Simulation summary

Crystal & Case & Theory & Remark & Result \\
\hline
Mo(110), with half a layer of O in threefold hollows (2×1) & N atom (bonded to 3 C; one of 2 alike) of intact adsorbed 1,3-dimethylimidazol-2-ylidene, coverage 0.89 per nm² & r²SCAN ΔSCF on r²SCAN+rVV10 geometries & its lab check passed, but had no case like this & binding energy of the N 1s photoemission line (zero at the Fermi level, calibrated using one measured line) 400.70 eV \\
bare W(110) & N atom (in NH; bonded to H, and to 3 W of the surface) of reacted NH2 (split into NH (on W) and H (on W)), coverage 0.88 per nm² & r²SCAN ΔSCF on r²SCAN+rVV10 geometries & its lab check passed, but had no case like this; other products may be lower & binding energy of the N 1s photoemission line (zero at the Fermi level, calibrated using one measured line) 397.44 eV \\
clean Cu(111) & N atom (bonded to 2 N, and to Cu of the surface) of intact adsorbed benzotriazole, surface concentration Γ = 1.14 nm⁻² & r²SCAN ΔSCF on r²SCAN+rVV10 geometries & its lab check passed, but had no case like this & binding energy of the N 1s photoemission line (zero at the Fermi level, calibrated using one measured line) 400.03 eV \\
β-Si3N4(0001) with 6.0 NH2 and 6.0 NH per nm² & N atom (in C7H13N2Zr; bonded to 2 C and Zr; accepting an H bond from N) of the adsorbed product of the step N-Zr(C5H5)(NMe2)2* + NH3 → N-Zr(C5H5)(NH2)(NMe2)* + HNMe2 (earlier: ZrCp(NMe2)3 binds at N-H and loses NMe2 as HNMe2), coverage 0.67 per nm² & PBEsol ΔSCF on r²SCAN+rVV10 geometries & its lab check passed, but had no case like this; the product may have lower forms & N 1s XPS binding energy referred to the vacuum level of the surface before adsorption and calibrated to a single measured peak 401.93 eV; XPS chemical shift of N 1s from the substrate component 1.38 eV \\
clean Ru(0001) & N atom (in C6H18N3Ti; bonded to 2 C and Ti, and to Ru of the surface; one of 2 alike) of the adsorbed product of the step Ti(NMe2)4 → Ti(NMe2)3* + NMe2*, surface concentration Γ = 0.99 nm⁻² & r²SCAN ΔSCF on r²SCAN+rVV10 geometries & its lab check passed, but had no case like this; the product may have lower forms & binding energy of the N 1s photoemission line (zero at the Fermi level, calibrated using one measured line) 398.48 eV \\
(101)-oriented α-cristobalite SiO2 with a single-silanol surface concentration of 4.9 × 10¹⁴ cm⁻² & N atom (in C9H24HfN3O3; bonded to 2 C and Hf; one of 3 alike) of the adsorbed product of the step O-Hf(NEtMe)3* + O3 → O-Hf(NEtMe)2(NMeCHMe-OOOH)* (earlier: Hf(NEtMe)4 binds at O-H and loses NEtMe as HNEtMe), surface concentration Γ = 0.61 nm⁻² & r²SCAN ΔSCF on r²SCAN+rVV10 geometries & its lab check passed, but had no case like this; the product may have lower forms & N 1s XPS binding energy referred to the vacuum level of the surface before adsorption and calibrated to a single measured peak 402.89 eV \\
clean amorphous InGaZnO4 surface & N atom (bonded to 2 C and Sn, and to Zn of the surface) of intact adsorbed Sn(NMe2)4, surface concentration Γ = 0.86 nm⁻² & HSE06 ΔSCF on r²SCAN+rVV10 geometries & its lab check passed, but had no case like this; one small patch, and a learned potential made the glass & N 1s XPS binding energy referred to the vacuum level of the surface before adsorption and calibrated to a single measured peak 404.80 eV \\
bare NiAl (110) substrate & N atom (bonded to 2 C and Zr; one of 2 alike) of intact adsorbed Zr(NMe2)4, surface concentration Γ = 1.08 nm⁻² & PBEsol ΔSCF on r²SCAN+rVV10 geometries & its lab check passed, but had no case like this; the hole is probably overscreened in this small cell & binding energy of the N 1s photoemission line (zero at the Fermi level, calibrated using one measured line) 398.25 eV \\
bare RuAl(110) & N atom (bonded to 2 Ru and Al of the surface) of adsorbed atomic N, coverage 1.00 per nm² & PBEsol ΔSCF on r²SCAN+rVV10 geometries & its lab check passed, but had no case like this & binding energy of the N 1s photoemission line (zero at the Fermi level, calibrated using one measured line) 397.19 eV \\
clean monoclinic HfO2(-111) surface & N atom (bonded to 2 C and Hf) of intact adsorbed HfCp(NMe2)3, surface concentration Γ = 0.76 nm⁻² & HSE06 ΔSCF on r²SCAN+rVV10 geometries & its lab check passed, but had no case like this & N 1s XPS binding energy referred to the vacuum level of the surface before adsorption and calibrated to a single measured peak 402.45 eV \\
(111)-oriented TiN with one NH on every N site of the next growth layer & surface N atom (bonded to 3 Ti, and to Hf of the adsorbate; level with the adsorbate-free surface's top heavy atom) beside the adsorbed product of the step N-H* + HfCl4 → N-HfCl3* + HCl, surface concentration Γ = 1.08 nm⁻² & RPBE ΔSCF on r²SCAN+rVV10 geometries & its lab check passed, but had no case like this; an idealized termination; the product may have lower forms & binding energy of the N 1s photoemission line (zero at the Fermi level, calibrated using one measured line) 395.98 eV; XPS chemical shift of N 1s from the substrate component -1.23 eV \\
pseudomorphic Al0.25Ga0.75N on GaN(0001) & mean line of the regular N atoms inside the Al0.25Ga0.75N in a stack & r²SCAN ΔSCF on HSE06 geometries & one small model of the interface; the alloy is an ordered stand-in; includes this model's interface dipole & E_VBM(GaN) − ECL(N 1s), calibrated to one measured line 395.66 eV \\
clean CoSi2(111) with the surface stacking sequence Si/Co/Si & N atom (in C2H8NSi; bonded to 2 C and Si, and to Si of the surface) of reacted SiH3(NMe2) (split into C2H8NSi (on Co and Si) and H (on Co and Si)), surface concentration Γ = 0.91 nm⁻² & PBEsol ΔSCF on r²SCAN+rVV10 geometries & its lab check passed, but had no case like this; other products may be lower & binding energy of the N 1s photoemission line (zero at the Fermi level, calibrated using one measured line) 399.48 eV \\
nitrided SiO2 layer on (001)-oriented Si & N atom (bonded to 3 Si at 1.72 to 1.80 Å; 3.5 Å from the defect's centre; 0.4 Å into the amorphous SiO2 from the interface) at a Si dangling bond (backed by three Si) (charge 0; spin moment 1 μB; 1.4 Å into the Si from the interface) in a stack & r²SCAN ΔSCF on HSE06 geometries & atoms' shifts narrowly missed their lab check; one small model of the interface; the mean of any spin-split line & N 1s peak position in binding energy (zero at the Si VBM, one-point experimental calibration) 397.64 eV \\
H:Si0.5Ge0.5(100)-(2×1) with both atoms of every dimer singly H-terminated & N atom (in C6H18N3Zr; bonded to 2 C and Zr; one of 3 alike) of the adsorbed product of the step Si-H* + Zr(NMe2)4 → Si-Zr(NMe2)3* + HNMe2, surface concentration Γ = 0.82 nm⁻² & HSE06 ΔSCF on r²SCAN+rVV10 geometries & its lab check passed, but had no case like this; one random arrangement of the alloy; the product may have lower forms & N 1s XPS binding energy referred to the vacuum level of the surface before adsorption and calibrated to a single measured peak 402.86 eV \\
amorphous Al2O3 with a surface OH density of 7.2 nm⁻² & N atom (bonded to H, N and C; donating an H bond to O) of intact adsorbed benzotriazole, surface concentration Γ = 0.90 nm⁻² & PBEsol ΔSCF on r²SCAN+rVV10 geometries & its lab check passed, but had no case like this; one small patch, and a learned potential made the glass; the surface is metastable, as it has a lower form & N 1s XPS binding energy referred to the vacuum level of the surface before adsorption and calibrated to a single measured peak 406.35 eV \\